compound, space group, case, method, remark, result
WMoP2Br2, P-6m2, at 4 GPa, LDA, -, DOS near E_F (about ±0.2 eV) 0.808 states/eV per atom
Y₂ScAlN₄, "Pmm2, orthorhombic", -, PBE, -, cell volume per atom 14.5 Å³/atom
C15b ZrNi₅, -, -, PBE, -, cell volume per atom 12.6 Å³/atom
Mg₃ZnSi₂O₈, "R3̄m, rhombohedral", (0001) plane strained biaxially by +2.4%, SevenNet-0 (machine-learned potential), -, cell volume per atom 10.1 Å³/atom
CaBr₂, "Pnnm, orthorhombic", at the lattice parameters of CaCl₂, PBEsol0, -, theoretical smallest direct gap 6.265 eV
In₃Al₃N₅P, "P3m1, trigonal", (0001) plane strained biaxially by +2.4%, r²SCAN, doubtful, strain energy 10.97 meV/atom
Sr2Pd4As2SbP, P4mm, -, revPBE, -, theoretical band gap 0.00 eV
rhombohedral Al₄C₃, "R3̄m, rhombohedral", "ε_biax = +1.6% in the (0001) plane, all other strains zero", PBE, -, hole effective mass m_h* harmonically averaged over directions 0.689 m₀; strain energy 7.703 meV/atom; average in-plane stress (σ_xx + σ_yy)/2 (tensile > 0) 6.415 GPa
TiNbC₂, "P4/mmm, tetragonal", -, r²SCAN, -, DOS near E_F (about ±0.2 eV) 0.310 states/eV per atom; mean Fermi velocity ⟨v_F⟩ 6.557 10⁵ m/s; arithmetic mean of the Voigt and Reuss shear moduli 208.8 GPa; isotropic Young's modulus in the Voigt–Reuss–Hill (VRH) scheme 505.3 GPa; elastic stiffness coefficient c11 563.1 GPa; elastic stiffness coefficient c12 173.6 GPa
VIr₃, "Pm3̄m, cubic", -, revPBE, -, DOS near E_F (about ±0.2 eV) 0.581 states/eV per atom; mean Fermi velocity ⟨v_F⟩ 4.540 10⁵ m/s
LaNdB₈C₄, "I4/mmm, tetragonal", -, PET-OMat-S (machine-learned potential), not the ground state, enthalpy of formation 0.01 eV per atom
ordered Sn₀.₁₂₅Si₀.₈₇₅, "P4̄3m, cubic", -, PBE, -, cell volume per atom 22.1 Å³/atom